[DFT-PBEsol] triclinic Pb7Se3Te4 (space group P1, no. 1), neutral vacancy on the Te sublattice (site 3 of 4), pure-element reservoirs, 42-atom supercell (remark: doubtful: it relaxed to a cell whose proportions differ from the given one's by over 8%): defect formation enthalpy ΔHf = 2.09 eV
[PET-OMat-S (machine-learned potential)] orthorhombic WMo11 (space group Immm, no. 71), neutral W on the Mo site (site 2 of 5), Mo-rich case, periodic cell with 24 atoms: defect formation enthalpy ΔHf = 0.01 eV
[PET-OMat-S (machine-learned potential)] YSc2InN (space group P4/mmm), neutral In vacancy, 30-atom cell, from the pure elements: defect formation enthalpy ΔHf = 3.14 eV
[r2SCAN+rVV10] monoclinic Ag2Cu3NiSn2 (space group Pm, no. 6), neutral vacancy on the Ni sublattice, pure-element reservoirs, 32-atom supercell (remark: doubtful: it includes the strain energy of another functional's geometry): defect formation enthalpy ΔHf = 0.47 eV
[DFT-PBEsol] cubic La7In (space group Fm-3m, no. 225), neutral vacancy on the La sublattice (next to 2 In and 10 La), La-rich case, periodic cell with 32 atoms: defect formation enthalpy ΔHf = 1.54 eV
[SG4] tetragonal ordered CaZn2In0.5Ga1.5 (space group P-4m2, no. 115), neutral vacancy on the Zn sublattice (site 3 of 3), pure-element reservoirs, 30-atom supercell (remark: doubtful: it includes the strain energy of another functional's geometry): defect formation enthalpy ΔHf = 0.76 eV
[DFT-HSE06] orthorhombic InGa6P7 (space group Imm2, no. 44), neutral vacancy on the Ga sublattice (site 3 of 3), pure-element reservoirs, 28-atom supercell (remark: doubtful: it includes the strain energy of another functional's geometry): defect formation enthalpy ΔHf = 5.27 eV
[r2SCAN+rVV10] orthorhombic Co3Pt5 (space group Cmmm, no. 65), neutral vacancy on the Pt sublattice (site 2 of 3), Co-rich case, periodic cell with 32 atoms (remark: doubtful: it includes the strain energy of another functional's geometry): defect formation enthalpy ΔHf = 2.03 eV
[PET-OMat-S (machine-learned potential)] trigonal Ca3AuAl3Ge2 (space group P31m, no. 157), neutral B in an interstitial position, pure-element reservoirs, 27-atom supercell: defect formation enthalpy ΔHf = 1.86 eV
[DFT-r2SCAN] ScNbSi (space group I4/mmm), neutral Nb vacancy, 30-atom cell, from the pure elements: defect formation enthalpy ΔHf = 1.91 eV
[DFT-r2SCAN] tetragonal CaPt2ZnSi (space group P4/nmm, no. 129), neutral Pt on the Si site, pure-element reservoirs, 30-atom supercell: defect formation enthalpy ΔHf = 1.17 eV
[rVV10] trigonal NbW3S6Se2 (space group P3m1, no. 156), neutral vacancy on the Nb sublattice, pure-element reservoirs, 48-atom supercell: defect formation enthalpy ΔHf = 5.11 eV
[MS1] monoclinic ScIn4AlN6 (space group C2, no. 5), neutral Sc on the In site (site 4 of 4), pure-element reservoirs, 36-atom supercell (remark: doubtful: it includes the strain energy of another functional's geometry): defect formation enthalpy ΔHf = -3.62 eV
[DFT-PBEsol] tetragonal ordered Sn0.125Ge0.875 (space group P-4m2, no. 115), neutral vacancy on the Ge sublattice (site 4 of 4), Sn-rich case, periodic cell with 32 atoms: defect formation enthalpy ΔHf = 2.31 eV
[DFT-HSE06] orthorhombic ordered Sc0.875Al0.125N (space group Pmmm, no. 47), neutral vacancy on the Sc sublattice (site 4 of 4), pure-element reservoirs, 32-atom supercell (remark: doubtful: it includes the strain energy of another functional's geometry): defect formation enthalpy ΔHf = 11.12 eV
[PET-OMAD-S (machine-learned potential)] cubic V3Mo5 (space group Im-3m, no. 229), neutral vacancy on the vanadium sublattice, Mo-rich case, periodic cell with 32 atoms: defect formation enthalpy ΔHf = 3.40 eV
[DFT-r2SCAN] BaPd2Bi3 (space group R-3m), neutral Pd vacancy (next to 6 Bi), 24-atom cell, from the pure elements: defect formation enthalpy ΔHf = 1.41 eV
[DFT-PBEsol] trigonal ordered Cd0.875Zn0.125S0.625Se0.375 (space group P3m1, no. 156), neutral vacancy on the Cd sublattice (site 3 of 7), pure-element reservoirs, 48-atom supercell: defect formation enthalpy ΔHf = 3.87 eV
[r2SCAN+rVV10] hexagonal ordered WSe1.5Te0.5 (space group P-6m2, no. 187), neutral Te on the Se site (site 1 of 3), pure-element reservoirs, 36-atom supercell: defect formation enthalpy ΔHf = 0.83 eV
[PET-OMat-S (machine-learned potential)] rhombohedral Mg2CdTeO6 (space group R3, no. 146), neutral vacancy on the Te sublattice, pure-element reservoirs, 40-atom supercell: defect formation enthalpy ΔHf = 12.30 eV
[PET-OMat-S (machine-learned potential)] PtSeTe (space group P3m1), neutral Se vacancy (site 4 of 4), 36-atom cell, from the pure elements (remark: doubtful: it includes the strain energy of another functional's geometry): defect formation enthalpy ΔHf = 1.62 eV
[DFT-PBEsol] orthorhombic ordered ScAs0.25Sb0.75 (space group Cmmm, no. 65), neutral vacancy on the Sc sublattice (next to 2 As and 4 Sb), pure-element reservoirs, 32-atom supercell: defect formation enthalpy ΔHf = 4.09 eV
[DFT-r2SCAN] hexagonal Zr5AlSb3 (space group P6_3/mcm, no. 193), neutral vacancy on the Al sublattice, pure-element reservoirs, 36-atom supercell: defect formation enthalpy ΔHf = 1.27 eV
[optB88-vdW] Pt3Sn2 (space group Cmcm), neutral Pt vacancy (9-fold site), 30-atom cell, Pt-rich (remark: doubtful: it includes the strain energy of another functional's geometry): defect formation enthalpy ΔHf = 0.53 eV
[r2SCAN+D3(BJ)] monoclinic ordered HfPtSe2.5Te1.5 (space group Pm, no. 6), neutral F in an interstitial position, pure-element reservoirs, 24-atom supercell: defect formation enthalpy ΔHf = -2.17 eV
[DFT-PBEsol] orthorhombic Cs2MgPb (space group Cmcm, no. 63), neutral vacancy on the Cs sublattice, pure-element reservoirs, 32-atom supercell: defect formation enthalpy ΔHf = 1.16 eV
[DFT-HSE06] tetragonal TaCu3Zn2 (space group P4/mmm, no. 123), neutral Zn on the Cu site (13-fold site), pure-element reservoirs, 24-atom supercell (remark: doubtful: it includes the strain energy of another functional's geometry): defect formation enthalpy ΔHf = -0.01 eV
[r2SCAN+D3(BJ)+SOC] Sc6Ir5Pt (space group Cmmm), neutral Sc-on-Ir antisite (site 1 of 3), 36-atom cell, from the pure elements: defect formation enthalpy ΔHf = 2.77 eV
[r2SCAN+SOC] tetragonal Ca2PdCu4Ge3 (space group P-4m2, no. 115), neutral vacancy on the Ge sublattice (5-fold site), pure-element reservoirs, 30-atom supercell (remark: doubtful: it includes the strain energy of another functional's geometry): defect formation enthalpy ΔHf = 1.11 eV
[rVV10] InGa2AlSe4 (space group P3m1), neutral Al-on-Se antisite (site 3 of 8), 48-atom cell, from the pure elements: defect formation enthalpy ΔHf = 2.87 eV
[DFT-PBEsol] rhombohedral RuMn3S6 (space group R-3, no. 148), neutral vacancy on the Mn sublattice (site 1 of 2), pure-element reservoirs, 30-atom supercell (remark: not the ground state): defect formation enthalpy ΔHf = 2.12 eV
[BEEF-vdW] tetragonal YCoSb2 (space group P4/nmm, no. 129), neutral H in an interstitial position, pure-element reservoirs, 32-atom supercell (remark: doubtful: it includes the strain energy of another functional's geometry): defect formation enthalpy ΔHf = 0.67 eV